Task: estimate the r²SCAN ΔSCF on r²SCAN+rVV10 geometries result for a surface Ir atom (bonded to 9 Ir, and to B of the adsorbate; 0.1 Å above the adsorbate-free surface's top heavy atom; one of 2 alike) beside the adsorbed product of the step BCl3 → BCl2* + Cl* on bare Ir(111) (coverage 0.98 per nm²) (remark: its lab check passed, but had no case like this; the product may have lower forms).
Answer: Ir 4f7/2 XPS peak position on a Fermi-referenced binding-energy scale calibrated with one measured line 60.29 eV, Ir 4f7/2 relative binding energy (substrate line set to zero) -0.52 eV, initial-state contribution to the Ir 4f7/2 core-level shift relative to the substrate peak -0.63 eV and relaxation contribution to the Ir 4f7/2 chemical shift with respect to the substrate peak 0.11 eV